First-principles data

Compound	Symmetry	System	Theory	Result
Sr2Pd2Ag	Immm	-	MACE-MPA-0 (machine-learned potential)	Hill shear modulus 21.46 GPa; isotropic Young's modulus in the Voigt–Reuss–Hill (VRH) scheme 56.08 GPa; VRH Poisson's ratio 0.307; longitudinal wave velocity of the polycrystalline aggregate 3.439 km/s; transverse wave speed c_T in a polycrystalline solid 1.815 km/s; elastic-constant Debye temperature T_D 205.8 K
FeNi4	Immm	+3% biaxial strain in the (100) plane	AM05	electronic density of states near the Fermi level (within about 0.2 eV) 1.266 states/eV per atom; electron spin polarization in an energy window around E_F -73.56 %; largest on-site spin moment 2.747 μ_B